Simulation summary

| formula | space group | system | theory | remark | result |
|---|---|---|---|---|---|
| deposition reaction W(C6H6)2 + 6 H2 → W + 6 C2H4 (solid W, all other species gaseous) | - | - | rev-vdW-DF2 | this method missed its lab check, putting depositions too far uphill | ΔE_el for the reaction -1.09 eV; free energy of reaction, ΔG_r, at 200 °C and a partial pressure of 1 bar for each gas -0.78 eV; free energy of reaction, ΔG_r, at 300 °C and a partial pressure of 1 bar for each gas -0.88 eV; free energy of reaction, ΔG_r, at 400 °C and a partial pressure of 1 bar for each gas -0.97 eV |
| N2H4* → 2 NH2* on acac-precovered Ir(111) (1.9 acac/nm²) | - | 1.61 nm² cell, acac: acetylacetonate | optB88-vdW//rev-vdW-DF2 | the same calculation in rev-vdW-DF2 missed its lab check on clean surfaces' barriers; the clean surface's cell may differ in width | coverage-induced shift of the transition-state energy from its clean-surface value, both relative to the gas phase 0.04 eV |
| 4H-SiC(0001), with one OH on each top Si atom | - | band of the Si-O stretch of OH bonded to Hf and Si (2 modes per cell) at the reacting site after the step O-H* + Hf(NMe2)4 → O-Hf(NMe2)3* + HNMe2, 1.0 nm² cell | rev-vdW-DF2 | an idealized termination; the product may have lower forms | harmonic freq. (intensity-weighted avg.) 759 cm^-1 |
| NNb | Fm-3m, no. 225 | in biaxial tension in (110), equal strains in the plane, free along its normal | r²SCAN | in r2SCAN the structure is unstable, or nearly so, even before it's strained | ε_zz at ε_xx = ε_yy = 32% -15.5 % |
| Si0.5Ge0.5(100) bearing OH at the Si end and H at the Ge end of each dimer, zigzagging along the dimer row | - | band of the torsion of CH3 bonded to N (mixed with the skeletal bend at Hf bonded to three N and O; 2 modes per cell) at the reacting site after the step O-H* + Hf(NMe2)4 → O-Hf(NMe2)3* + HNMe2, 1.2 nm² cell | GGA-PBEsol | not checked against measurements; one random arrangement of the alloy; the product may have lower forms; rough, from few k-points | per-cell infrared absorption intensity summed over x and y in the surface plane 16 km/mol |
| Ru(0001), with a quarter layer of O in hcp hollows (2×2) | - | gain peak (mostly the antisymmetric deformation of CH3 bonded to N; the 3rd highest in wavenumber of 3 such) in the infrared difference spectrum (after less before, reacting groups only, field normal to the surface, 20 cm-1 line width) of the step Hf(NMe2)4 → Hf(NMe2)3* + NMe2*, 1.0 nm² cell | r2SCAN+rVV10 | such values missed their lab check in r2SCAN+rVV10; the product may have lower forms | ν̃_harm 1442 cm^-1 |
| alpha-Al2O3 | R-3c | Ga on Al's site next to N on O's site, charge +4, C1 symmetry, local vibrational mode: the highest of 2 | RPBE at r2SCAN's lattice | its lab check passed, but had no case like this | ν_harm 981 cm^-1 |
| interstitial H near the interface of pseudomorphic In0.5Ga0.5As on InP(001) | - | 3.1 Å into the In0.5Ga0.5As from interface 1, bonded to 1 As at charge +1, bonded to 1 Ga at charge -1 | TASK | one site in one model; its depth differs with its charge; the same calculation in HSE06 missed its lab check | trap energy E_T − E_V for the +1/-1 transition, with respect to the In0.5Ga0.5As valence band 0.70 eV |